With r2SCAN+rVV10, we obtain for BiMgCdAlTe2 in Imm2, orthorhombic a D_calc of 5.22 g/cm³, a formation energy with respect to competing phases of 62 meV per atom and a cohesive energy of the solid of 2.86 eV atom⁻¹.

Calculations on Pd2B in P42/mnm, tetragonal with r2SCAN yield a D_calc of 9.55 g/cm³, a formation energy with respect to competing phases of 23 meV per atom, a cohesive energy of the solid of 5.05 eV atom⁻¹ and a DOS at the Fermi level of 0.27 per eV per atom. When Pd2B (orthorhombic, Pnnm) is measured, the density is 9.93 g/cm³ (theoretical density from lattice).

With r2SCAN, we obtain for Ta2CP in P63/mmc, hexagonal a D_calc of 12.48 g/cm³, a formation energy with respect to competing phases of 22 meV per atom, a cohesive energy of the solid of 7.53 eV atom⁻¹ and a DOS at the Fermi level of 0.29 per eV per atom.

Calculations on 6H-BaRuO3 in P63/mmc, hexagonal with r2SCAN yield a D_calc of 7.07 g/cm³, a formation energy with respect to competing phases of -27 meV per atom, a cohesive energy of the solid of 5.42 eV atom⁻¹ and a DOS at the Fermi level of 0.24 per eV per atom.

With r2SCAN, we obtain for YMg4Zr3 in Im-3m, cubic a D_calc of 4.14 g/cm³, a formation energy with respect to competing phases of 127 meV per atom, a cohesive energy of the solid of 3.43 eV atom⁻¹ and a DOS at the Fermi level of 0.60 per eV per atom.

Calculations on TlBaMg3V3O12 in C2/c with r2SCAN yield a D_calc of 4.81 g/cm³, a formation energy with respect to competing phases of 29 meV per atom and a cohesive energy of the solid of 5.60 eV atom⁻¹.

With r2SCAN+rVV10, we obtain for PtS2 in R-3m, rhombohedral a D_calc of 7.23 g/cm³, a formation energy with respect to competing phases of 9 meV per atom and a cohesive energy of the solid of 4.53 eV atom⁻¹. When PtS2 (P-3m1) is measured, the density is 7.66 g/cm³ (298 K) and the cohesive energy is 4.25 eV per atom (heats of formation).

Calculations on Ti4BN2 in Cmcm, orthorhombic with r2SCAN yield a D_calc of 4.98 g/cm³, a formation energy with respect to competing phases of 26 meV per atom, a cohesive energy of the solid of 6.37 eV atom⁻¹ and a DOS at the Fermi level of 0.36 per eV per atom.

Calculations on α-SnSe with r2SCAN+rVV10 yield a D_calc of 6.04 g/cm³, a formation energy with respect to competing phases of -91 meV per atom and a cohesive energy of the solid of 3.56 eV atom⁻¹. Measurements on SnSe (Pnma) find a density of 6.18 g/cm³ (orthorhombic distorted rock salt, 300 K) and a cohesive energy of 3.21 eV per atom (heats of formation).

With r2SCAN, we obtain for AgCd7Ga27Al5N32 in P3m1, trigonal a D_calc of 6.30 g/cm³, a formation energy with respect to competing phases of 25 meV per atom, a cohesive energy of the solid of 4.28 eV atom⁻¹ and a DOS at the Fermi level of 0.03 per eV per atom.

Calculations on W3O8 in P21 with r2SCAN+U yield a D_calc of 6.09 g/cm³ and a formation energy with respect to competing phases of 94 meV per atom.

With r2SCAN, we obtain for BaAcN4 in C2/m a D_calc of 6.78 g/cm³, a formation energy with respect to competing phases of 61 meV per atom, a cohesive energy of the solid of 4.86 eV atom⁻¹ and a DOS at the Fermi level of 0.25 per eV per atom.

With PBEsol, we obtain for LiYMgWN4 in Pc, monoclinic a D_calc of 5.60 g/cm³ and a formation energy with respect to competing phases of 62 meV per atom.

With r2SCAN, we obtain for Ti3Al7C2 in P-3m1, trigonal a D_calc of 3.35 g/cm³, a formation energy with respect to competing phases of 106 meV per atom, a cohesive energy of the solid of 4.93 eV atom⁻¹ and a DOS at the Fermi level of 0.39 per eV per atom.

With SCAN, we obtain for Li5Al10Nb3V2N20 in P21, monoclinic a D_calc of 3.64 g/cm³.

With r2SCAN+rVV10, we obtain for α-TiNI in Pmmn a D_calc of 5.02 g/cm³, a formation energy with respect to competing phases of -1 meV per atom and a cohesive energy of the solid of 5.11 eV atom⁻¹.